{"compound": "tetragonal GaAlSb₂", "space_group": "#115", "system": "Nb_Al defect, an ordered alloy", "method": "r²SCAN+rVV10", "distance from the Nb atom to its nearest neighbour, Sb (charge +1) [Å]": 2.72, "displacement of the Nb atom from the lattice site (charge +1) [Å]": 0.05, "distance from the Nb atom to its nearest neighbour, Sb (charge 0) [Å]": 2.74, "displacement of the Nb atom from the lattice site (charge 0) [Å]": 0.04}